First-principles data

Q: What does r²SCAN+rVV10 give for C12H13O9Rb [P-1]?
A: The hole mass (along [101]) is 6.9 m_e and the hole mass (at 18° from [011]) is 22 m_e.

Task: estimate the DFT-r2SCAN result for Ho₂In [P6₃/mmc].
Answer: plasma frequency 2.94 eV, rms Fermi velocity 3.18 ×10⁵ m/s, resistivity times mean free path 19.6 ×10⁻¹⁶ Ω m², lowest plasma frequency 2.68 eV, highest plasma frequency 3.39 eV and resistivity times mean free path along best axis 14.3 ×10⁻¹⁶ Ω m²

Task: estimate the r²SCAN+rVV10 shifted to the HSE06 gap result for Rb₃NaTl₂Cl₆ [C2/m].
Answer: refractive index at 589 nm (nearly perpendicular to the ab plane) 1.76, refractive index at 589 nm (along b) 1.78 and refractive index at 589 nm (at 4° from a) 1.78

Q: What does DFT-r2SCAN give for CaPd₅Sb₃ [Cmcm]?
A: The permittivity at 633 nm (ε1) is -6.6 and the permittivity at 633 nm (ε2) is 16.

Task: estimate the r²SCAN+rVV10 result for C₄H₂N₂NiO₅S [P2₁].
Answer: electrons per atom (filled shells, N 2p) 3.6, band centre from the valence band top (filled shells, N 2p) -5.24 eV, electrons per atom (filled shells, H 1s) 0.4, band centre from the valence band top (filled shells, H 1s) -7.72 eV, electrons per atom (filled shells, S 3p) 3.1 and band centre from the valence band top (filled shells, S 3p) -4.57 eV

Task: estimate the r²SCAN+U result for Ce₃PuO₇ [Cmcm].
Answer: net moment 0.55 μB/atom

Q: What does DFT-r2SCAN give for Mg₂WPd₉ [P4/mmm]?
A: The bulk modulus is 163 GPa.

Task: estimate the r²SCAN+rVV10 result for C₁₀H₁₆N₂S₄ [P1̄].
Answer: electrons per atom (filled shells, C 2p) 2.8, band centre from the valence band top (filled shells, C 2p) -5.39 eV, electrons per atom (filled shells, H 1s) 0.7, band centre from the valence band top (filled shells, H 1s) -5.74 eV, electrons per atom (filled shells, N 2p) 3.2 and band centre from the valence band top (filled shells, N 2p) -5.73 eV